DFT results

crystal & theory & distance between the newly bonded Pt and Si atoms in the first product [Å] & Mayer bond order (MBO) of the newly formed Pt–Si bond in the first product & Hirshfeld charge of Pt in the first product [e] & new H–C bond length in the second product [Å] & Mayer bond index for the H-C bond formed in the second product \\
\hline
the gas-phase silylation Pt(CH3)2(CO)2 + SiH4 → Pt(SiH3)(CH3)(CO)2 + CH4 & ωB97X-D3(BJ) & 2.36 & 0.83 & 0.19 & 1.10 & 1.00 \\